Computed values

Crystal	Case	Theory	Specific surface energy [J/m^2]
baddeleyite-type hafnium oxide (001)	film thickness 5.3 Å	DFT-r2SCAN	1.5